{"formula": "kochkarite (PbBi4Te7)", "sg": "P-3m1", "case": "temperature: 600, bands: hse06, doping: 20", "xc": "Boltzmann transport at a constant relaxation time (r²SCAN's bands fitted to HSE06's, with spin-orbit coupling)", "CRTA Seebeck coefficient α at an n-type carrier density of 10²⁰ cm⁻³ and 600 K [μV/K]": -131, "inertial (conductivity) effective mass at 600 K with 10²⁰ electrons/cm³ [mₑ]": 0.27, "n-type Nv*K* at 600 K and a carrier density of 10²⁰ cm⁻³": 3.0, "power factor S²σ at optimal electron doping at 600 K for a relaxation time of 10 fs [μW/(cm K²)]": 18.0, "peak thermoelectric power factor (PF) for electrons along the most favorable axis at 600 K with a constant relaxation time of 10 fs [μW/(cm K²)]": 25.4, "n-type power factor anisotropy at 600 K (best-axis peak over worst-axis value at the same doping)": 8.5}
{"formula": "AlCdSbTe", "sg": "R3m, No. 160", "case": "temperature: 600, bands: hse06, doping: 20", "xc": "Boltzmann transport at a constant relaxation time (r²SCAN's bands fitted to HSE06's, with spin-orbit coupling)", "CRTA Seebeck coefficient α at an n-type carrier density of 10²⁰ cm⁻³ and 600 K [μV/K]": -148, "inertial (conductivity) effective mass at 600 K with 10²⁰ electrons/cm³ [mₑ]": 0.22, "n-type Nv*K* at 600 K and a carrier density of 10²⁰ cm⁻³": 4.9, "power factor S²σ at optimal electron doping at 600 K for a relaxation time of 10 fs [μW/(cm K²)]": 39.4, "peak thermoelectric power factor (PF) for electrons along the most favorable axis at 600 K with a constant relaxation time of 10 fs [μW/(cm K²)]": 51.4, "n-type power factor anisotropy at 600 K (best-axis peak over worst-axis value at the same doping)": 3.1}
{"formula": "Ga2GeSe", "sg": "I-42d, No. 122", "case": "temperature: 600, bands: hse06, doping: 20", "xc": "Boltzmann transport at a constant relaxation time (r²SCAN's bands fitted to HSE06's, with spin-orbit coupling)", "CRTA Seebeck coefficient α at an n-type carrier density of 10²⁰ cm⁻³ and 600 K [μV/K]": -133, "inertial (conductivity) effective mass at 600 K with 10²⁰ electrons/cm³ [mₑ]": 0.18, "n-type Nv*K* at 600 K and a carrier density of 10²⁰ cm⁻³": 5.4, "power factor S²σ at optimal electron doping at 600 K for a relaxation time of 10 fs [μW/(cm K²)]": 37.2, "peak thermoelectric power factor (PF) for electrons along the most favorable axis at 600 K with a constant relaxation time of 10 fs [μW/(cm K²)]": 39.5, "n-type power factor anisotropy at 600 K (best-axis peak over worst-axis value at the same doping)": 1.1}